| Crystal | Space group | System | Theory | Remark | Work function [eV] |
|---|---|---|---|---|---|
| SrBiAs | Cmcm | (001) surface, 4.3 Å film | SG4 | - | 3.82 |
| PdSnSe3 | - | sheet | PBEsol | - | 5.08 |
| CaMgIn | P-62m | (10-10) surface, 13.8 Å film | HSE06 | doubtful | 3.16 |
| LaTaGe | - | (100) film, about 8 Å thick (on the ordered crystal's own axes) | HSE06 | doubtful: this k-mesh is coarse for a metal | 3.34 |